Computed values

With r2SCAN, we obtain for AgAlCd2Se4 [No. 82] (under 2 GPa) (remark: doubtful) an average high-frequency dielectric constant of 6.358 and a directionally averaged long-wavelength refractive index of 2.522.
With PBEsol, we obtain for CaMo2O8Zn [No. 82] an average high-frequency dielectric constant of 4.874, a directionally averaged long-wavelength refractive index of 2.208 and an extraordinary minus ordinary refractive index of -0.012.